Computed values

r²SCAN run on Cd2HgSeTe2 in Cm, No. 8 finished: mean atomic volume = 33.1 Å^3/atom